First-principles data

* monoclinic TaLi$_5$O$_5$ in C2/m, monoclinic, fluorine incorporated on the oxygen sublattice (FO) (site 2 of 3), with 20% fluorine: HSE06 (remark: doubtful: the moment doesn't fit the electron count, so bands are partly filled on this k-mesh) computed maximum bandgap in the neighbourhood of the Fermi energy 4.822 eV, computed HOMO-LUMO energy gap ΔE$_{HL}$ 0.000 eV, net spin magnetisation per cell 0.504 μB, maximum atom-resolved spin moment 0.028 μB